First-principles data

[r²SCAN] BaSrCaH4Cl2 (No. 107): bulk modulus = 41 GPa
[r²SCAN] BaIr2GeSi (No. 129): density = 9.90 g/cm³, energy above competing phases = 32 meV/atom, cohesive energy = 5.76 eV/atom, states at Fermi level = 0.21 per eV per atom
[r2SCAN+U] Ge2VO6 (No. 15): largest atomic moment = 0.80 μB, magnetisation = 0.10 T, lead of parallel spins over the best other order = 1 meV per magnetic atom
[r²SCAN] HfCo2 (No. 194), (11-22) facet: work function = 4.23 eV
[HSE06] CuSe (Pbca): calculated least direct gap = 1.22 eV, calculated band gap with spin-orbit coupling = 0.87 eV
[PBEsol] Pd3Pt5Au4 (No. 2): bulk modulus = 222 GPa
[r²SCAN] LiBaAlAs2 (Fddd), (013) surface: surface energy = 0.52 J/m²
[r²SCAN] Sn3Ge3N8 (No. 166): formation energy = 0.11 eV per atom